compound; system; method; remark; solute segregation energy with respect to the most stable solute site in bulk Ru (negative for attraction) [eV]
interstitial oxygen at an asymmetric 64° grain boundary in hexagonal close-packed ruthenium, boundary planes (8 -9 1 12)/(3 2 -5 -18); number 134 of 159 candidate sites, most stable first, ranked by a machine-learned force field, solute areal density 0.8 nm⁻²; r²SCAN; not checked against measurements; -0.29